Calculated properties

1. CuV₆TeSe (P6̄): r2SCAN+SOC density of states within about 0.2 eV of the Fermi level 0.873 states/eV per atom
2. anti-CdI2-type Ti₂O, +6.75% [0001]/[11̄00] shear strain: LDA (VWN) density of states within about 0.2 eV of the Fermi level 0.397 states/eV per atom, mean Fermi velocity 3.556 10⁵ m/s
3. ZnSr₂Ba₂ (I4/mmm), uniaxially strained by +2.25% along [100]: DFT (LDA) density of states within about 0.2 eV of the Fermi level 1.228 states/eV per atom
4. V5RhIn2 (P-4m2), +1.5% shear strain between [100] and [001]: DFT (PBEsol) density of states within about 0.2 eV of the Fermi level 0.764 states/eV per atom, energy relative to the unstrained cell 0.358 meV/atom, shear stress 0.578 GPa
5. Pb₃Sn₅Si₂ (Imm2), biaxially strained by -4.5% in the (010) plane, cell otherwise fixed: MVS density of states within about 0.2 eV of the Fermi level 0.069 states/eV per atom
6. BiCu₃Te₄ (C2/m): DFT (r2SCAN) density of states within about 0.2 eV of the Fermi level 0.387 states/eV per atom
7. Ni₂YB₂ (Fddd): DFT (LDA) density of states within about 0.2 eV of the Fermi level 0.556 states/eV per atom
8. Mo₈Ni (I4/mmm): DFT (LDA) density of states within about 0.2 eV of the Fermi level 1.110 states/eV per atom
9. YTiZrIr2 (I-4m2): DFT (PBEsol) density of states within about 0.2 eV of the Fermi level 0.856 states/eV per atom, shear modulus (Hill average) 33.65 GPa, Young's modulus (Hill average) 93.89 GPa, elastic constant C11 181.3 GPa, elastic constant C12 128.6 GPa, elastic constant C13 126.9 GPa
10. Rh₂NpGe₂ (I4/mmm), +0.5% isotropic strain within the (110) plane: hybrid DFT (HSE06) density of states within about 0.2 eV of the Fermi level 0.330 states/eV per atom, spin polarisation near the Fermi level 6.74 %, largest spin moment on one atom 3.815 μB
11. Pb₂ZnPt₂ (P3̄m1): DFT (LDA) density of states within about 0.2 eV of the Fermi level 0.422 states/eV per atom
12. SmCo3B2 (P6/mmm), -1.2% uniaxial strain along [0001]: PBEsol+SOC density of states within about 0.2 eV of the Fermi level 1.790 states/eV per atom, largest spin moment on one atom 5.234 μB, largest orbital moment on one atom, in size 2.160 μB
13. Mn₅Ge (R32): optB88-vdW (remark: not the ground state) density of states within about 0.2 eV of the Fermi level 1.437 states/eV per atom, spin polarisation near the Fermi level 7.49 %, largest spin moment on one atom 1.124 μB
14. LaAgO3 (Pm-3m), on the lattice of LaCuO3: DFT (PBEsol) density of states within about 0.2 eV of the Fermi level 0.143 states/eV per atom
15. CuLi₈ (C2/m), lattice parameters set to Ag₈Cu values: DFT (r2SCAN) density of states within about 0.2 eV of the Fermi level 0.392 states/eV per atom
16. TiBaAs₂ (P6₃/mmc), lattice parameters set to BaHfAs₂ values: DFT (PBEsol) density of states within about 0.2 eV of the Fermi level 0.315 states/eV per atom
17. Ti4Mn3Fe (P4/mmm), +3% biaxial strain in the (100) plane: LAK density of states within about 0.2 eV of the Fermi level 1.058 states/eV per atom
18. BaNi2Ga5 (Immm): DFT (LDA) density of states within about 0.2 eV of the Fermi level 0.337 states/eV per atom
19. TiSe₂ (R3̄m): r2SCAN+D3(BJ) density of states within about 0.2 eV of the Fermi level 0.220 states/eV per atom, mean Fermi velocity 3.570 10⁵ m/s, shear modulus (Hill average) 18.24 GPa, Young's modulus (Hill average) 46.92 GPa, elastic constant C11 115.1 GPa, elastic constant C12 26.25 GPa
20. Ga₃Ag₂Ca (P6/mmm): rMGGAC density of states within about 0.2 eV of the Fermi level 0.261 states/eV per atom
21. CoReSi (P6̄2m): DFT (r2SCAN) density of states within about 0.2 eV of the Fermi level 0.692 states/eV per atom
22. Hf6ZnBi2 (P-62m): rev-vdW-DF2 density of states within about 0.2 eV of the Fermi level 0.432 states/eV per atom
23. Ni4BiSn2Sb (I4/mmm): rev-vdW-DF2 density of states within about 0.2 eV of the Fermi level 0.651 states/eV per atom
24. ZnCuCoSr (R3m), lattice parameters set to SrPdCuZn values: vdW-DF-cx density of states within about 0.2 eV of the Fermi level 0.981 states/eV per atom, mean Fermi velocity 2.401 10⁵ m/s, spin polarisation near the Fermi level -40.03 %, largest spin moment on one atom 0.668 μB